TiFe, (110)-oriented slab, ca. 8 Å thick by DFT-LDA => work function 4.76 eV